Calculated properties

CaInO2Cl (100) (space group C2/m), 16.2 Å film; HSE06 hybrid DFT; EA: 3.9 eV
YNiSi (space group I41md), Co substituting for Ni (Co_Ni), 1 in 10; r2SCAN meta-GGA; cell length a: 4.000 Å; c: 13.52 Å; mean dopant–neighbour distance over the 3 closest atoms: 2.262 Å; ΔV_atom/V_atom: -0.081 %